Zr5Te [C2/m]; HSE06 hybrid DFT (remark: doubtful: it relaxed to a cell whose proportions differ from the given one's by over 8%); calculated E_gap: 0.00 eV
monoclinic GaAl2B2N5 [Cm, no. 8]; MS1 (remark: doubtful); average electron effective mass: 0.42 m_0